LuTaN2O [Pmc21], neutral N vacancy (site 2 of 3), 40-atom cell, from the pure elements / HSE06 (remark: doubtful: it includes the strain energy of another functional's geometry) / formation energy 3.59 eV
Ti4PdS8 [I-4m2], neutral Pd-on-Ti antisite, 26-atom cell, from the pure elements / PBEsol / formation energy 3.33 eV